Calculated properties

Within r2SCAN shifted to the HSE06 gap, Cs$_2$HgF$_6$ in P6$_3$mc, #186 is found to have a theoretical onset above band gap of 0.04 eV, an onset of direct absorption at 10 per μm of 3.56 eV, a direct absorption at 589 nm of 0.00 per μm and an efficiency of an ideal solar cell 0.5 μm thick by direct absorption of 4.0 %.